Calculations on Cl_B in AlB2-type manganese diboride (substituted fraction x = 1/16) with LDA yield a density of states within about 0.4 eV of the Fermi energy of 0.470 states/eV per atom, a spin polarisation in the vicinity of the Fermi level of -4.97 % and a maximum spin magnetic moment on a single atom of 2.472 Bohr magnetons.

Calculations on Ta₂NbC₃ (space group No. 71) with LDA yield a density of states within about 0.4 eV of the Fermi energy of 0.337 states/eV per atom.